* gas-phase dissociative electron attachment e⁻ + S2 → S⁻ + S, parent molecule: disulfur: CCSD(T)//ωB97X-D3(BJ) (remark: not checked against measurements) thermochemical threshold energy at 0 K 2.26 eV
* dissociative electron attachment to gas-phase LaF2 yielding F⁻ and LaF: PBE0-D3(BJ)//ωB97X-D3(BJ) (remark: not checked against measurements) thermochemical threshold energy at 0 K 3.31 eV
* gas-phase dissociative ionization e⁻ + Rh(thd)(CO)2 → Rh(CO)2 + thd⁺ (rearranged) + 2 e⁻, thd: 2,2,6,6-tetramethyl-3,5-heptanedionato: ωB97M-V//ωB97X-D3(BJ) (remark: not checked against measurements) thermochemical threshold energy at 0 K 10.25 eV
* the gas-phase ion-pair formation e⁻ + SeCl(SMe) → SeCl⁻ + SMe⁺ + e⁻: CCSD(T)//ωB97X-D3(BJ) (remark: not checked against measurements) thermochemical threshold energy at 0 K 9.20 eV
* gas-phase dissociative electron attachment e⁻ + Y(EtCp)2 → Y(EtCp)⁻ + EtCp: r²SCAN-D4//ωB97X-D3(BJ) (remark: not checked against measurements) thermochemical threshold energy at 0 K 3.46 eV
* gas-phase dissociative ionization e⁻ + Sn(OEt) → Sn⁺ + OEt + 2 e⁻: B2GP-PLYP-D3(BJ)//ωB97X-D3(BJ) (remark: not checked against measurements; a structure keeps a stray imaginary mode) thermochemical threshold energy at 0 K 10.27 eV
* the gas-phase dissociative ionization e⁻ + AsH(NMe2) → AsH⁺ + NMe2 + 2 e⁻: ωB97M-V//ωB97X-D3(BJ) (remark: not checked against measurements) thermochemical threshold energy at 0 K 11.78 eV
* gas-phase dissociative ionization e⁻ + NHiPr → iPr + NH⁺ + 2 e⁻, parent molecule: isopropylaminyl radical: r²SCAN-D4//ωB97X-D3(BJ) (remark: not checked against measurements; a ground state's spin is unsure) thermochemical threshold energy at 0 K 16.78 eV